compound & space group & theory & result \\
\hline
Zr5Al2Sn & I4/mcm, No. 140 & r²SCAN & magnetisation 0.072 T; spin polarisation at Fermi level -1 % \\
NbSe2 & P6_3mc, No. 186 & r²SCAN+rVV10 & magnetisation 0.15 T; spin polarisation at Fermi level -65 % \\
AgPd(BF4)2 & C2/m, No. 12 & r²SCAN & magnetisation 0.068 T \\
MgMnCu4Al2 & P4/mmm, No. 123 & r²SCAN & magnetisation 0.42 T; spin polarisation at Fermi level -7 % \\
Ba2CrAmO6 & Fm-3m, No. 225 & r²SCAN+U & magnetisation 0.082 T \\
ZrVPd6 & P4/mmm, No. 123 & r²SCAN & magnetisation 0.16 T; spin polarisation at Fermi level 57 % \\
CoAm2O4 & P-1, No. 2 & r²SCAN+U & magnetisation 1.20 T; spin polarisation at Fermi level 83 % \\
Ni2Rh6Ga & C2/c & r²SCAN & magnetisation 0.41 T; spin polarisation at Fermi level -7 % \\
CsEuVS4 & P2_1/m, No. 11 & r²SCAN+rVV10 & magnetisation 0.42 T \\
Mg7Zr2 & P-31m, No. 162 & r²SCAN & magnetisation 0.14 T; spin polarisation at Fermi level 9 % \\
CrFeB2 & Pmc2_1, No. 26 & r²SCAN & magnetisation 1.25 T; spin polarisation at Fermi level 18 % \\
CaEu4F10 & Immm & r²SCAN & magnetisation 1.38 T \\
Cr3W(PO4)6 & P1, No. 1 & r²SCAN+U & magnetisation 0.16 T \\
Na3Ca3OsO8 & R-3m, No. 166 & r²SCAN & magnetisation 0.055 T \\
CoNi2PdN & P4/mmm & r²SCAN & magnetisation 0.72 T; spin polarisation at Fermi level -73 % \\
Cs2PuO2Br4 & C2/m, No. 12 & r²SCAN+rVV10 & magnetisation 0.081 T \\